ωB97X-D3(BJ) gives the gas-phase reaction of the precursor Rh(C2H4)2(acac) with the co-reactant H2O, giving RhH(C2H4)2(acac)(OH) by oxidative addition (acac: acetylacetonate) a change in zero-point energy on reaction of 1.5 kJ mol⁻¹.